Calculated properties

1. niobium copper telluride Nb4CuTe8 in F-43m: r2SCAN meta-GGA ΔHf -0.45 eV/atom
2. NiZr4N5 in I4/m: DFT-LDA (remark: doubtful: it includes the strain energy of another functional's geometry) ΔHf -1.89 eV/atom
3. SiAl2C in R-3m: r2SCAN meta-GGA ΔHf 0.08 eV/atom
4. C2H4Sb4 in P21/c: rVV10 ΔHf 0.69 eV/atom
5. Pb2SSe in P4/mmm: PET-OMAD-S (machine-learned potential) ΔHf -0.53 eV/atom
6. copper vanadium oxide CuV2O6 in Amm2: DFT (PBEsol) ΔHf -1.81 eV/atom
7. lithium ruthenium oxide Li2RuO3 in C2/m, C2-ordered, unlike-pair fraction 50%: DFT (PBEsol) ΔHf -1.62 eV/atom
8. Ta6AlGa in P-4m2: MS-PBEl (remark: doubtful: it includes the strain energy of another functional's geometry) ΔHf -0.12 eV/atom
9. rubidium potassium copper antimonide Rb3KCu2Sb2 in Pm: PET-MAD-S 1.6+D3(BJ) (machine-learned potential) (remark: doubtful: it relaxed to a cell whose proportions differ from the given one's by over 8%) ΔHf -0.38 eV/atom
10. Y2Sc6SbAs7 in Imm2: SevenNet-l3i5 (machine-learned potential) ΔHf -1.33 eV/atom
11. SnPd2Te3Se3 in P3m1: r2SCAN+D3(BJ) (remark: doubtful: it includes the strain energy of another functional's geometry) ΔHf -0.29 eV/atom
12. TiSn3S6Se2 in R-3m: HSE06 hybrid DFT (remark: doubtful: it includes the strain energy of another functional's geometry) ΔHf -0.61 eV/atom
13. Cu2SrGeS4 in I-42m: PET-OMat-S (machine-learned potential) ΔHf -0.76 eV/atom
14. MgLi2SiSe4 in I-42m: HSE06 hybrid DFT ΔHf -1.10 eV/atom
15. intermetallic Ru3CuGa4 in R-3m: SevenNet-l3i5 (machine-learned potential) ΔHf -0.25 eV/atom
16. intermetallic LiAu2 in Fd-3m: DFT (PBEsol) ΔHf -0.31 eV/atom